Simulation summary

Sr$_2$La$_8$GeSi$_5$O$_{26}$ (P1) was studied in r²SCAN, where its G equals 55 GPa and its elastic modulus equals 143 GPa.
BaCuAs (P6$_3$/mmc) was studied in r²SCAN, where its G equals 37 GPa and its elastic modulus equals 92 GPa.